hydroxylated (101) face of α-cristobalite SiO2 with 4.9 OH nm⁻² present as single silanols, band of the symmetric N-C stretch of CH3 bonded to N (mixed with the torsion of OH bonded to Si; Si-O stretch of OH bonded to Si; the lower in wavenumber of 2 such; one mode per cell) at the reacting site after the step O-H* + SiMe2(NMe2)2 → O-SiMe(NMe2)2* + CH4, 1.6 nm² surface cell
functional: PBEsol
remark: the product may have lower forms
bond length averaged over the stretching bonds: 1.466 angstrom